c-silicon, defect pair of fluorine at an interstitial site and selenium at a substitutional site, charge +1 by DFT-r2SCAN (remark: such values missed their lab check; one k-point can split like atoms by about 0.3 eV; the frozen core may make Si's shifts 10 to 20% too large) → initial-state Si 2p binding-energy shift from the perfect crystal (mean over 3 atoms 4.0 Å from the defect's centre, the higher in value of 2 sorts there) 0.26 eV, initial-state Si 2p binding-energy shift from the perfect crystal (mean over 3 atoms 4.5 Å from the defect's centre) 0.27 eV